Simulation summary

| compound | symmetry | case | functional | remark | result |
|---|---|---|---|---|---|
| TaAs₂BiO₁₀ | #42 | at 8 GPa | r2SCAN | - | atomic volume 11.2 Å³/atom |
| Ga₂Se₂S | #160 | - | HSE06 | doubtful: the cells may differ in a second way, such as a distortion that only some of them made, so their differences needn't come from the stated change | CBM effective mass 0.15 m_0 |